Simulation summary

Calculations on tetragonal Rb2AgCl7 in I4/mmm, #139 with RS-DDH yield a calculated bandgap of 2.00 eV.
Calculations on tetragonal CaRh2Zn2B in P4/mmm, #123 with AM05 yield a cell volume per atom of 15.5 Å³/atom.
Calculations on rhombohedral boron phosphide in R-3m, #166 with GW (G0W0 from PBEsol) yield a calculated bandgap of 1.40 eV. Experiment gives BP (zinc blende, F-43m) a band gap of 1.97 eV (single crystal, 298 K, indirect, electroluminescence).
With PBEsol, we obtain for Be6S5O in P31m (remark: without LO-TO splitting) a highest Γ-point phonon frequency of 678 cm^-1.